{"formula": "bare W(110) versus hydroxylated wurtzite ZnO(0001), with 5.6 bridging OH per nm²", "case": "initial uptake of tetrakis(dimethylamido)hafnium after the inhibitor (dimethylamino)trimethylsilane (100 Pa; a full layer wherever it stays), precursor pressure at the surface 10 Pa", "xc": "transition-state theory on r2SCAN+rVV10 (no better than guessing on published processes)", "remark": "this method missed its lab check on sticking probabilities; first steps on ideal surfaces, not a film's selectivity; this approach missed its lab check on selectivity; uptake on W(110) may be too high", "log10 of the W(110)/ZnO uptake rate ratio at 350 °C": -11.3}